DFT results

When O interstitial near the amorphous ZrO₂/amorphous Al₂O₃ interface (z = 5.5 Å into a-Al₂O₃ (z = 0 at interface 1), bonding neighbors: q = 0, 2 Al + 1 O, and q = -2, 4 Al) is calculated with HISS (remark: one site in one model; includes a wider rearrangement of the stack; not converged with the cell's size; the same calculation in HSE06 missed its lab check), the transition level above valence band of amorphous ZrO2 (0/-2) is 2.33 eV.